ScNi8P2 (C2/m), (001)-oriented surface, 20.2 Å thick film
functional: HSE
near-Fermi-level density of states (DOS, window half-width ≈ 0.2 eV): 0.404 states/eV per atom

In6As5Sb (C2), neutral antisite In on the As sublattice (site 4 of 5), 36-atom supercell
functional: GGA-PBEsol
theoretical E_LUMO − E_HOMO: 0.000 eV

AsP3 (R3m), neutral P vacancy (site 3 of 3), 64-atom cell, As-rich
functional: optB88-vdW
remark: doubtful: it includes the strain energy of another functional's geometry
formation energy: 1.18 eV

Rb2MgFeH6 (P-3m1)
functional: LAK
me*: 1.41 m₀

CaPdRuGe2 (I-4m2), In on the Pd site, 1 out of 5
functional: GGA-PBEsol
near-Fermi-level density of states (DOS, window half-width ≈ 0.4 eV): 0.495 states/eV per atom

BaPt2Zn2 (I4/mmm), (100)-oriented surface, 8.6 Å thick film
functional: AM05
near-Fermi-level density of states (DOS, window half-width ≈ 0.2 eV): 0.427 states/eV per atom

AuAg2 (Immm), (100)-oriented surface, 5.7 Å thick film
functional: MS0
remark: doubtful
work function Φ: 4.34 eV

TaMo2SnS8 (P-6m2)
functional: DFT-LDA
near-Fermi-level density of states (DOS, window half-width ≈ 0.4 eV): 0.245 states/eV per atom

CaZrN2 (Imma)
functional: r²SCAN
near-Fermi-level density of states (DOS, window half-width ≈ 0.4 eV): 0.092 states/eV per atom

SrCuF4 (I4/mcm), Cl substituting for F, 1 in 16
functional: PBEsol+D3(BJ)
remark: doubtful
total spin magnetic moment of the cell: 2 μ_B
largest atomic spin magnetic moment: 0.701 μ_B

silver(I) tricyanomethanide (Ima2), Au on the Ag site, 1 out of 6
functional: r2SCAN+D3(BJ)-ATM
remark: doubtful: the cell isn't fully relaxed
substitution energy: 0.62 eV

InGaSSe (P3m1), sheet, 4 layers
functional: DFT-LDA
directionally averaged hole effective mass (harmonic mean): 2.667 m₀

Sr2AgGa3Ge4 (C222), Sb on the Ge site (site 1 of 3), 1 out of 12
functional: r²SCAN
near-Fermi-level density of states (DOS, window half-width ≈ 0.4 eV): 0.289 states/eV per atom

L21 Ni2CuSb, (110)-oriented surface, 8.3 Å thick film
functional: HSE
work function Φ: 4.72 eV

Sc4SiSe3 (I4/mmm), (100)-oriented surface, 13.5 Å thick film
functional: BEEF-vdW
remark: doubtful: it includes the strain energy of another functional's geometry
surface formation energy: 0.60 J m⁻²

NbO2F (Imma)
functional: HSE
a-axis length: 5.607 Å
b-axis length: 7.613 Å
lattice constant c: 5.626 Å
density: 3.980 g/cm³
⟨dNN⟩: 1.940 Å
average distance between Nb and its 6 nearest neighbours: 1.963 Å
observed: NbO2F (cubic, Pm-3m): density 4 g/cm³ (298 K)